With DFT-r2SCAN, we obtain for an interstitial Ga atom in tetragonal MgZr4N5 (I4/m, No. 87) a M_tot(host cell + one Ga atom) − M_tot(host cell) of 0.00 Bohr magnetons.

Calculations on an interstitial Ga atom in rhombohedral YZrN2 (R-3m, No. 166) with DFT-r2SCAN yield a M_tot(host cell + one Ga atom) − M_tot(host cell) of 0.00 Bohr magnetons.